{"compound": "InGaZnO4 in a low-density amorphous state at 5.53 g/cm³", "system": "In atom (with a share of the trapped electrons; neighbours O at 2.05, 2.14 and 2.18 Å; nearest metal In at 2.93 Å; 2.65 Å from the defect) at an O vacancy holding one H (charge -1; as H on metal; the missing O was bonded to 3 In and 1 Ga; nearest metals Ga at 2.0 Å, In at 2.2 Å, In at 2.3 Å, In at 2.7 Å and In at 3.0 Å)", "method": "r2SCAN", "remark": "a learned potential made the glass; metals trap two of the electrons, and in HSE06 such forms are almost never as stable as charge +1", "increase in s-electron count within the atomic sphere relative to the same atom without the defect": 0.10}